DFT results

TaNb2Pd8 [C2/m] by DFT (r2SCAN) → average Bader volume of Ta 13.2 Å3, average Bader volume of Nb 13.1 Å3, average Bader volume of Pd 16.4 Å3
titanium trifluoride [Cmmm] by r2SCAN+U shifted to the HSE06 gap → calculated E_onset − E_g 0.44 eV, photon energy hν at the 10 per micron onset of direct absorption 3.23 eV, absorption coefficient at 589 nm from direct transitions 0.00 per μm, ideal solar cell efficiency η (thickness L = 0.5 μm, direct absorption) 5.3 %
Sc4As2PSe [P2/m] by DFT (r2SCAN) → elastic constant C44 76.7 GPa, elastic constant C55 77.1 GPa, elastic constant C66 65.3 GPa, elastic constant C15 -17.8 GPa, elastic constant C25 17.3 GPa, elastic constant C35 -0.2 GPa
Y2AlSe [Cmcm] by DFT (r2SCAN) → principal EFG component V_zz at the Al site -0.96 ×10²¹ V/m², Al-site field-gradient asymmetry parameter 0.63, magnitude of the Al quadrupole coupling constant 3.40 MHz, highest-frequency Al NQR line 0.956 MHz, principal EFG component V_zz at the Se site -5.50 ×10²¹ V/m², Se-site field-gradient asymmetry parameter 0.30
FeB2O4 [P-1] by hybrid DFT (HSE06) → calculated E_g^dir 4.01 eV
calcium disilicide [I4_1/amd] by DFT (r2SCAN) → elastic constant C11 99.4 GPa, elastic constant C12 37.1 GPa, elastic constant C13 38.0 GPa, elastic constant C33 192 GPa, elastic constant C44 46.7 GPa, elastic constant C66 37.1 GPa
V4O7F5 [P1] by r2SCAN+U → ΔE_f -2.57 eV/atom
CuMnInTe3 [Cm] by r2SCAN+rVV10 → 3d orbital population per Cu atom (occupied states) 9.8, occupied Cu 3d band centre relative to the VBM -1.97 eV, 3d orbital population per Mn atom (occupied states) 5.4, occupied Mn 3d band centre relative to the VBM -3.42 eV, 5s orbital population per In atom (occupied states) 1.2, occupied In 5s band centre relative to the VBM -6.37 eV
LaPt4Zn [F-43m] by DFT (r2SCAN) → reflectance at 450 nm 58 %, reflectance at 550 nm 52 %, reflectance at 633 nm 52 %, reflectance at 650 nm 51 %
Ag3ZnF8 [Cm] by DFT (r2SCAN) → first-neighbor distance r(Zn–F) 1.90 Å, first-neighbor distance r(Ag–F) 2.01 Å
hexaiododisilane [R-3] by r2SCAN+rVV10 → calculated E_gap 3.12 eV
CaSc4Ir5 [P4/mmm] by DFT (r2SCAN) → colour parameter L* 79, a* value 3, color parameter b* 25, colour coordinate C* (CIELAB) 26